Computed values

DFT-LDA run on Au3Sb2 [No. 55], (010) surface plane, 16.8 Å film (remark: doubtful: it includes the strain energy of another functional's geometry) finished: surface energy γ = 0.58 J/m2
HSE12s+SOC run on Cd2SeTe [Pmc21], (110) surface, 11.5 Å film (remark: doubtful: it includes the strain energy of another functional's geometry) finished: surface energy γ = 0.24 J/m2